Computed values

a shorted capacitor of wurtzite Al0.67Sc0.33N (0001) between Ti-ended TiN(111) electrodes, 8 cation planes thick, ordered alloy with zigzag chains of the rarer cation, rock-salt TiN strained to fit the film, abrupt single-domain model, with W in place of the metal of the electrode's first plane at its top interface, polarized away from the top interface, planes counted from the interface that the polarization points away from
functional: r2SCAN+rVV10
remark: not checked against measurements; the electrode is strained by up to 5.6%; an electrode reconstructed
g(EF) for cation layer 7: 0.0090 per eV per cation
g(EF) for cation layer 8: 0.040 per eV per cation

wurtzite-type Al0.75Y0.25N(0001) capacitor with Ta-terminated TaC(111) electrodes at zero bias, 8 cation layers, cation-ordered alloy with the minority species in zigzag chains, rocksalt-structured TaC strained into lattice match with the film, sharp-interface monodomain model, layers indexed from the interface at the tail of P
functional: r2SCAN+rVV10
remark: not checked against measurements; the electrode is strained by up to 6.2%
g(EF) for cation layer 7: 0.013 per eV per cation
g(EF) for cation layer 8: 0.076 per eV per cation

wurtzite Al0.67Sc0.33N(0001) capacitor with short-circuited Mo(110) electrodes, 8 cation planes thick, ordered alloy with zigzag chains of the rarer cation, bcc Mo strained to fit the film, abrupt single-domain model, with 1 N removed and 1 O added for each outermost cation at its top interface, polarized toward the top interface, planes counted from the interface that the polarization points away from
functional: r2SCAN+rVV10
remark: not checked against measurements
g(EF) for cation layer 7: 0.0041 per eV per cation
g(EF) for cation layer 8: 0.098 per eV per cation